formula	symmetry	system	theory	remark	result
W2MoO9	Cmmm	+2% uniaxial strain along [010]	PBEsol	doubtful: the gap is so narrow that the bands may be inverted	hole conductivity effective mass (directional harmonic mean) 1.868 m₀
barium dichloride	No. 62	ε_biax = -0.75% in the (100) plane	rSCAN	doubtful	hole conductivity effective mass (directional harmonic mean) 1.169 m₀
ordered GaP0.5As0.5	No. 156	-	PBEsol	-	hole conductivity effective mass (directional harmonic mean) 0.149 m₀
K2TaSbO6	P4/mmm	+2% uniaxial strain along [110]	r²SCAN	doubtful	hole conductivity effective mass (directional harmonic mean) 1.225 m₀
ordered W0.5Mo0.5Se2	-	two-dimensional crystal	r²SCAN	-	hole conductivity effective mass (directional harmonic mean) 0.501 m₀
ordered W0.75Mo0.25Se2	No. 44	+1% biaxial strain in (001), no Poisson relaxation	PBE+D3(BJ)	-	hole conductivity effective mass (directional harmonic mean) 0.885 m₀; energy relative to the unstrained structure 1.566 meV per atom; avg. in-plane stress (+ = tension) 1.345 GPa
silicon dioxide	No. 180	ε_biax = +3% in the (11-20) plane	PBEsol	doubtful	hole conductivity effective mass (directional harmonic mean) 2.411 m₀
AgNaH2O2	No. 28	+2.4% biaxial strain in (010), no Poisson relaxation	vdW-DF-cx	doubtful	hole conductivity effective mass (directional harmonic mean) 2.437 m₀
MoWSSe3	No. 156	+3% biaxial strain in (0001), no Poisson relaxation	PBE+D3(BJ)	doubtful: the gap is so narrow that the bands may be inverted	hole conductivity effective mass (directional harmonic mean) 0.761 m₀
HgBrI	No. 115	-	PBE+D3(BJ)	-	hole conductivity effective mass (directional harmonic mean) 0.504 m₀
Ta2O5	Cm	+4.5% shear strain between [100] and [010]	PBEsol	-	hole conductivity effective mass (directional harmonic mean) 2.293 m₀; energy relative to the unstrained structure 5.734 meV per atom; shear stress component 3.082 GPa
ordered In0.6Al0.4As	No. 44	-	PBEsol	-	hole conductivity effective mass (directional harmonic mean) 0.082 m₀; G_Hill 31.27 GPa; polycrystalline Young's modulus (Hill) 80.30 GPa; Voigt-Reuss-Hill Poisson ratio ν_VRH 0.284; estimated Vickers hardness (empirical correlation) 4.722 GPa
ordered InP0.8As0.2	No. 82	-	PBEsol	-	hole conductivity effective mass (directional harmonic mean) 0.079 m₀; G_Hill 31.12 GPa; polycrystalline Young's modulus (Hill) 80.42 GPa; C11 99.14 GPa; C12 43.34 GPa
WSnO5	No. 6	-1.2% [001] uniaxial strain	PBEsol	doubtful	hole conductivity effective mass (directional harmonic mean) 2.086 m₀
ordered Ga0.5Al1.5O3	No. 146	ε_biax = +1.2% in the (0001) plane	PBE	-	hole conductivity effective mass (directional harmonic mean) 1.884 m₀; energy relative to the unstrained structure 3.879 meV per atom; avg. in-plane stress (+ = tension) 5.971 GPa
SnScGeSbSe5	No. 156	ε_biax = +1% in the (0001) plane	r²SCAN	-	hole conductivity effective mass (directional harmonic mean) 1.072 m₀